Simulation summary

| Formula | Space group | System | Method | Result |
|---|---|---|---|---|
| Zr2Sn | P4/nmm | - | DFT-PBEsol | bulk modulus B 110 GPa |
| GaIn5Se3S3 | Cm, #8 | nanosheet, 2 layers thick | rVV10 | electron band mass 0.17 mₑ |